Relaxed structures from a DFT study of P on W's site at the ⟨100⟩ edge dislocation in W (Im-3m)

They can include metastable forms and reference structures, such as a clean host or a free molecule. Learned potentials proposed many of the starting structures, and made any amorphous part.

The defect in the dipole's cell (PW587), relaxed in PBEsol with the first 370 atoms held:
588
Lattice="33.445 0 0 0.0809 31.2054 2.2307 0 0 8.9226" pbc="T T T"
W 2.45 0.112 2.232
W 5.795 0.27 2.232
W 12.425 0.322 2.232
W 9.115 0.389 2.233
W 0.664 2.185 2.232
W 3.999 2.333 2.232
W 14.274 2.309 2.232
W 7.396 2.539 2.232
W 10.779 2.627 2.232
W 19.402 4.161 2.232
W 29.096 4.163 2.231
W 16.137 4.323 2.232
W 32.348 4.284 2.231
W 2.171 4.414 2.232
W 12.809 4.541 2.233
W 5.481 4.56 2.232
W 8.957 4.834 2.232
W 21.084 6.326 2.231
W 24.266 6.288 2.231
W 27.449 6.329 2.231
W 17.896 6.437 2.232
W 30.641 6.422 2.231
W 0.392 6.541 2.232
W 14.69 6.59 2.232
W 3.595 6.667 2.232
W 11.393 6.681 2.233
W 6.807 6.814 2.232
W 22.718 8.534 2.231
W 25.854 8.534 2.232
W 19.59 8.608 2.232
W 28.993 8.598 2.231
W 16.487 8.743 2.232
W 32.126 8.707 2.232
W 1.792 8.837 2.232
W 13.454 8.913 2.232
W 4.85 8.987 2.232
W 7.802 9.185 2.233
W 10.563 9.183 2.232
W 21.205 10.814 2.231
W 24.3 10.77 2.231
W 27.401 10.803 2.231
W 18.135 10.932 2.232
W 30.495 10.9 2.231
W 0.12 11.032 2.232
W 15.109 11.109 2.232
W 3.159 11.185 2.232
W 12.132 11.34 2.232
W 6.156 11.366 2.233
W 9.147 11.52 2.232
W 22.769 13.034 2.231
W 25.846 13.027 2.231
W 19.71 13.134 2.232
W 28.918 13.105 2.231
W 31.969 13.237 2.232
W 16.683 13.304 2.232
W 1.557 13.392 2.232
W 13.679 13.516 2.232
W 4.576 13.559 2.232
W 7.603 13.698 2.233
W 10.657 13.694 2.232
W 30.408 15.446 2.232
W 18.22 15.505 2.232
W 33.437 15.603 2.232
W 15.21 15.702 2.232
W 3.022 15.76 2.233
W 6.063 15.893 2.233
W 9.124 15.944 2.233
W 12.184 15.875 2.233
W 1.46 17.969 2.232
W 4.512 18.101 2.233
W 13.72 18.072 2.232
W 7.584 18.179 2.233
W 10.661 18.172 2.233
W 2.935 20.306 2.233
W 6.028 20.403 2.233
W 9.13 20.437 2.233
W 12.224 20.392 2.233
W 4.436 22.608 2.233
W 7.576 22.673 2.232
W 10.712 22.672 2.233
W 2.789 24.784 2.233
W 5.981 24.877 2.233
W 9.164 24.918 2.233
W 12.345 24.88 2.233
W 4.334 27.044 2.233
W 7.571 27.131 2.233
W 10.794 27.138 2.233
W 2.628 29.161 2.232
W 5.926 29.295 2.233
W 12.462 29.318 2.232
W 9.198 29.371 2.233
W 0.782 0.036 4.463
W 4.119 0.189 4.463
W 14.101 0.205 4.463
W 7.46 0.346 4.463
W 10.766 0.388 4.463
W 32.454 2.115 4.462
W 15.971 2.182 4.463
W 2.324 2.257 4.463
W 5.684 2.424 4.463
W 12.457 2.529 4.462
W 9.075 2.605 4.463
W 17.77 4.238 4.462
W 30.719 4.221 4.462
W 0.532 4.348 4.462
W 14.488 4.428 4.463
W 3.808 4.481 4.462
W 7.179 4.674 4.463
W 10.594 4.912 4.462
W 22.674 6.297 4.462
W 25.855 6.3 4.462
W 19.489 6.374 4.462
W 29.042 6.37 4.462
W 16.29 6.512 4.463
W 32.237 6.48 4.462
W 1.988 6.603 4.462
W 5.187 6.731 4.463
W 13.061 6.655 4.463
W 8.479 6.904 4.462
W 24.284 8.525 4.462
W 21.151 8.563 4.462
W 27.423 8.559 4.462
W 30.56 8.65 4.462
W 18.032 8.67 4.462
W 0.24 8.77 4.463
W 14.951 8.826 4.463
W 3.329 8.908 4.463
W 11.968 9.009 4.462
W 6.335 9.067 4.464
W 9.197 9.36 4.463
W 22.75 10.782 4.462
W 25.85 10.777 4.462
W 28.95 10.845 4.462
W 19.666 10.865 4.462
W 16.614 11.014 4.463
W 32.033 10.962 4.462
W 1.644 11.107 4.463
W 13.614 11.212 4.463
W 4.661 11.273 4.463
W 7.637 11.475 4.463
W 10.658 11.481 4.463
W 24.307 13.019 4.462
W 21.236 13.073 4.462
W 27.384 13.057 4.462
W 18.192 13.211 4.462
W 30.446 13.166 4.462
W 0.043 13.313 4.463
W 15.179 13.408 4.463
W 3.068 13.475 4.463
W 6.085 13.639 4.463
W 12.176 13.619 4.463
W 9.13 13.722 4.463
W 31.923 15.524 4.463
W 16.715 15.603 4.463
W 1.507 15.683 4.463
W 4.54 15.831 4.463
W 13.7 15.797 4.463
W 7.59 15.933 4.464
W 10.656 15.926 4.463
W 33.387 17.894 4.463
W 2.984 18.04 4.463
W 15.238 17.995 4.463
W 12.194 18.133 4.463
W 6.046 18.15 4.464
W 9.123 18.187 4.464
W 1.396 20.244 4.463
W 13.764 20.341 4.463
W 4.48 20.361 4.463
W 7.579 20.429 4.463
W 10.68 20.424 4.464
W 2.869 22.557 4.463
W 6.007 22.647 4.463
W 12.279 22.643 4.463
W 9.146 22.681 4.463
W 4.387 24.836 4.464
W 7.574 24.906 4.463
W 10.756 24.91 4.463
W 2.711 26.986 4.463
W 5.955 27.093 4.463
W 9.185 27.148 4.463
W 12.408 27.104 4.463
W 4.28 29.231 4.463
W 14.113 29.237 4.463
W 7.566 29.345 4.463
W 10.829 29.363 4.463
W 2.45 0.112 6.693
W 5.795 0.27 6.694
W 12.425 0.322 6.694
W 9.115 0.389 6.694
W 0.664 2.185 6.693
W 3.999 2.333 6.693
W 14.274 2.309 6.694
W 7.396 2.539 6.694
W 10.779 2.627 6.694
W 19.402 4.161 6.693
W 29.096 4.163 6.693
W 16.137 4.323 6.693
W 32.348 4.284 6.693
W 2.171 4.414 6.693
W 12.809 4.541 6.694
W 5.481 4.56 6.694
W 8.957 4.834 6.694
W 21.084 6.326 6.693
W 24.266 6.288 6.693
W 27.449 6.329 6.693
W 17.896 6.437 6.693
W 30.641 6.422 6.693
W 0.392 6.541 6.693
W 14.69 6.59 6.693
W 3.595 6.667 6.693
W 11.393 6.681 6.694
W 6.807 6.814 6.693
W 22.718 8.534 6.693
W 25.854 8.534 6.693
W 19.59 8.608 6.693
W 28.993 8.598 6.693
W 16.487 8.743 6.693
W 32.126 8.707 6.693
W 1.792 8.837 6.693
W 13.454 8.913 6.693
W 4.85 8.987 6.694
W 7.802 9.185 6.694
W 10.563 9.183 6.694
W 21.205 10.814 6.693
W 24.3 10.77 6.692
W 27.401 10.803 6.693
W 18.135 10.932 6.693
W 30.495 10.9 6.693
W 0.12 11.032 6.693
W 15.109 11.109 6.693
W 3.159 11.185 6.693
W 12.132 11.34 6.693
W 6.156 11.366 6.694
W 9.147 11.52 6.694
W 22.769 13.034 6.693
W 25.846 13.027 6.693
W 19.71 13.134 6.693
W 28.918 13.105 6.693
W 31.969 13.237 6.693
W 16.683 13.304 6.693
W 1.557 13.392 6.693
W 13.679 13.516 6.694
W 4.576 13.559 6.694
W 7.603 13.698 6.694
W 10.657 13.694 6.694
W 30.408 15.446 6.693
W 18.22 15.505 6.693
W 33.437 15.603 6.694
W 15.21 15.702 6.693
W 3.022 15.76 6.694
W 6.063 15.893 6.694
W 9.124 15.944 6.694
W 12.184 15.875 6.694
W 1.46 17.969 6.694
W 4.512 18.101 6.694
W 13.72 18.072 6.694
W 7.584 18.179 6.694
W 10.661 18.172 6.694
W 2.935 20.306 6.694
W 6.028 20.403 6.694
W 9.13 20.437 6.694
W 12.224 20.392 6.694
W 4.436 22.608 6.694
W 7.576 22.673 6.694
W 10.712 22.672 6.694
W 2.789 24.784 6.694
W 5.981 24.877 6.694
W 9.164 24.918 6.694
W 12.345 24.88 6.694
W 4.334 27.044 6.694
W 7.571 27.131 6.694
W 10.794 27.138 6.694
W 2.628 29.161 6.694
W 5.926 29.295 6.694
W 12.462 29.318 6.694
W 9.198 29.371 6.694
W 0.782 0.036 8.924
W 4.119 0.189 8.924
W 14.101 0.205 8.925
W 7.46 0.346 8.925
W 10.766 0.388 8.925
W 32.454 2.115 8.924
W 15.971 2.182 8.924
W 2.324 2.257 8.924
W 5.684 2.424 8.925
W 12.457 2.529 8.924
W 9.075 2.605 8.925
W 17.77 4.238 8.924
W 30.719 4.221 8.924
W 0.532 4.348 8.924
W 14.488 4.428 8.925
W 3.808 4.481 8.924
W 7.179 4.674 8.924
W 10.594 4.912 8.924
W 22.674 6.297 8.924
W 25.855 6.3 8.924
W 19.489 6.374 8.924
W 29.042 6.37 8.923
W 16.29 6.512 8.924
W 32.237 6.48 8.924
W 1.988 6.603 8.924
W 5.187 6.731 8.925
W 13.061 6.655 8.925
W 8.479 6.904 8.924
W 24.284 8.525 8.924
W 21.151 8.563 8.924
W 27.423 8.559 8.924
W 30.56 8.65 8.924
W 18.032 8.67 8.924
W 0.24 8.77 8.924
W 14.951 8.826 8.924
W 3.329 8.908 8.924
W 11.968 9.009 8.924
W 6.335 9.067 8.925
W 9.196 9.36 8.925
W 22.75 10.782 8.924
W 25.85 10.777 8.924
W 28.95 10.845 8.924
W 19.666 10.865 8.924
W 16.614 11.014 8.925
W 32.033 10.962 8.924
W 1.644 11.107 8.925
W 13.614 11.212 8.924
W 4.661 11.273 8.925
W 7.637 11.475 8.925
W 10.658 11.481 8.925
W 24.307 13.019 8.924
W 21.236 13.073 8.924
W 27.384 13.057 8.924
W 18.192 13.211 8.924
W 30.446 13.166 8.924
W 0.043 13.313 8.925
W 15.179 13.408 8.924
W 3.068 13.475 8.924
W 6.085 13.639 8.925
W 12.176 13.619 8.925
W 9.13 13.722 8.925
W 31.923 15.524 8.924
W 16.715 15.603 8.924
W 1.507 15.683 8.924
W 4.54 15.831 8.924
W 13.7 15.797 8.924
W 7.59 15.933 8.924
W 10.656 15.926 8.924
W 33.387 17.894 8.923
W 2.984 18.04 8.924
W 15.238 17.995 8.924
W 12.194 18.133 8.924
W 6.046 18.15 8.924
W 9.123 18.187 8.924
W 1.396 20.244 8.924
W 13.764 20.341 8.924
W 4.48 20.361 8.924
W 7.579 20.429 8.924
W 10.68 20.424 8.924
W 2.869 22.557 8.924
W 6.007 22.647 8.924
W 12.279 22.643 8.924
W 9.146 22.681 8.924
W 4.387 24.836 8.924
W 7.574 24.906 8.924
W 10.756 24.91 8.924
W 2.711 26.986 8.924
W 5.955 27.093 8.924
W 9.185 27.148 8.924
W 12.408 27.104 8.924
W 4.28 29.231 8.924
W 14.113 29.237 8.924
W 7.566 29.345 8.924
W 10.829 29.363 8.924
W 15.818 0.063 2.232
W 24.235 1.835 2.231
W 20.967 1.905 2.231
W 27.504 1.904 2.231
W 30.799 2.041 2.232
W 17.652 2.073 2.232
W 22.639 4.071 2.231
W 25.862 4.074 2.231
W 21.247 15.333 2.228
W 24.306 15.259 2.231
W 27.368 15.312 2.228
W 22.778 17.515 2.229
W 25.827 17.505 2.23
W 28.85 17.647 2.228
W 19.761 17.694 2.229
W 31.871 17.814 2.231
W 16.751 17.902 2.231
W 24.294 19.677 2.234
W 27.273 19.827 2.229
W 21.317 19.858 2.223
W 30.268 20.016 2.231
W 18.333 20.091 2.23
W 33.308 20.174 2.232
W 15.298 20.273 2.232
W 22.926 21.997 2.185
W 25.63 21.988 2.214
W 28.568 22.209 2.233
W 20.012 22.274 2.231
W 31.634 22.364 2.233
W 1.302 22.498 2.233
W 16.953 22.455 2.232
W 13.843 22.597 2.232
W 21.991 24.428 2.249
W 26.614 24.367 2.223
W 29.842 24.525 2.231
W 18.737 24.6 2.232
W 33.037 24.662 2.234
W 15.537 24.765 2.232
W 24.345 26.412 2.241
W 27.954 26.616 2.243
W 31.255 26.783 2.232
W 1.081 26.921 2.232
W 17.305 26.875 2.233
W 14.031 27.044 2.231
W 22.612 28.622 2.232
W 26.005 28.634 2.217
W 19.159 28.903 2.236
W 29.425 28.86 2.233
W 32.76 29.017 2.231
W 15.777 29.134 2.232
W 24.309 30.815 2.23
W 20.987 30.921 2.238
W 27.627 30.92 2.231
W 17.601 31.147 2.233
W 30.975 31.09 2.232
W 20.631 26.644 2.256
W 22.603 1.852 4.461
W 25.866 1.854 4.461
W 19.314 1.98 4.459
W 29.147 1.969 4.461
W 21.023 4.108 4.462
W 24.249 4.059 4.462
W 27.475 4.109 4.462
W 22.774 15.28 4.462
W 25.84 15.271 4.462
W 19.73 15.409 4.462
W 28.891 15.373 4.462
W 24.303 17.481 4.462
W 21.258 17.581 4.462
W 27.347 17.558 4.462
W 30.361 17.731 4.463
W 18.256 17.799 4.462
W 22.785 19.714 4.462
W 25.795 19.716 4.462
W 28.765 19.928 4.462
W 19.832 19.984 4.463
W 31.783 20.098 4.462
W 16.822 20.187 4.462
W 24.237 21.858 4.462
W 21.487 22.15 4.462
W 27.08 22.114 4.462
W 30.09 22.29 4.463
W 18.49 22.364 4.462
W 33.185 22.434 4.463
W 15.403 22.533 4.463
W 24.929 24.341 4.463
W 20.376 24.499 4.462
W 28.196 24.452 4.462
W 31.428 24.596 4.463
W 1.188 24.726 4.463
W 17.148 24.685 4.462
W 13.943 24.831 4.462
W 22.651 26.387 4.464
W 26.231 26.539 4.463
W 29.608 26.709 4.463
W 18.967 26.767 4.462
W 32.893 26.855 4.463
W 15.666 26.964 4.463
W 24.322 28.602 4.462
W 20.935 28.725 4.463
W 27.735 28.77 4.462
W 31.098 28.941 4.462
W 17.462 29.022 4.463
W 0.972 29.09 4.463
W 22.655 30.839 4.462
W 25.965 30.845 4.462
W 19.314 31.019 4.462
W 29.303 31.007 4.462
W 32.643 31.167 4.462
W 15.817 0.063 6.694
W 24.236 1.836 6.692
W 20.967 1.905 6.693
W 27.502 1.903 6.693
W 30.798 2.041 6.693
W 17.649 2.076 6.693
W 22.639 4.072 6.693
W 25.861 4.073 6.693
W 21.247 15.333 6.696
W 24.306 15.259 6.693
W 27.368 15.312 6.696
W 22.778 17.515 6.696
W 25.827 17.505 6.694
W 28.85 17.647 6.696
W 19.76 17.694 6.696
W 31.871 17.814 6.693
W 16.751 17.902 6.694
W 24.294 19.677 6.69
W 27.273 19.827 6.695
W 21.316 19.858 6.702
W 30.268 20.016 6.694
W 18.332 20.091 6.694
W 33.308 20.174 6.693
W 15.298 20.273 6.693
W 22.926 21.996 6.738
W 25.63 21.989 6.711
W 28.568 22.209 6.693
W 20.012 22.274 6.693
W 31.634 22.364 6.693
W 1.302 22.498 6.693
W 16.953 22.455 6.693
W 13.842 22.596 6.693
W 21.992 24.428 6.675
W 26.615 24.369 6.701
W 29.842 24.525 6.694
W 18.736 24.6 6.693
W 33.037 24.662 6.691
W 15.538 24.765 6.693
W 24.345 26.411 6.686
W 20.63 26.644 6.668
W 27.956 26.616 6.681
W 31.255 26.784 6.693
W 1.081 26.921 6.693
W 17.305 26.875 6.692
W 14.031 27.044 6.694
W 22.612 28.622 6.693
W 26.005 28.634 6.707
W 19.159 28.903 6.688
W 29.425 28.861 6.692
W 32.759 29.017 6.694
W 15.776 29.134 6.693
W 24.309 30.815 6.694
W 20.988 30.921 6.687
W 27.627 30.92 6.693
W 17.601 31.147 6.691
W 30.975 31.09 6.692
W 22.603 1.852 8.924
W 25.866 1.854 8.924
W 19.313 1.98 8.926
W 29.147 1.969 8.924
W 21.023 4.108 8.923
W 24.249 4.059 8.923
W 27.475 4.109 8.923
W 22.775 15.284 8.924
W 25.839 15.275 8.923
W 19.733 15.413 8.924
W 28.889 15.374 8.924
W 24.302 17.492 8.924
W 21.274 17.609 8.923
W 27.333 17.58 8.923
W 30.358 17.728 8.924
W 18.258 17.797 8.924
W 22.843 19.805 8.924
W 25.748 19.787 8.923
W 28.762 19.933 8.924
W 19.833 19.988 8.924
W 31.782 20.098 8.923
W 16.822 20.19 8.924
W 21.537 22.149 8.924
W 27.048 22.104 8.924
W 30.091 22.285 8.924
W 18.499 22.366 8.924
W 33.186 22.434 8.924
W 15.404 22.533 8.924
W 24.305 22.872 8.923
W 28.258 24.442 8.924
W 20.342 24.495 8.923
W 31.438 24.592 8.924
W 1.191 24.725 8.924
W 17.143 24.686 8.924
W 13.943 24.831 8.924
P 24.269 25.229 8.927
W 22.231 26.535 8.923
W 26.367 26.492 8.924
W 29.62 26.711 8.924
W 18.963 26.773 8.924
W 32.893 26.853 8.924
W 15.668 26.965 8.924
W 24.297 28.59 8.924
W 20.843 28.791 8.923
W 27.75 28.766 8.923
W 31.098 28.945 8.924
W 17.462 29.025 8.924
W 0.973 29.09 8.924
W 22.651 30.84 8.923
W 25.963 30.841 8.924
W 19.294 31.039 8.924
W 29.304 31.012 8.924
W 32.643 31.167 8.924
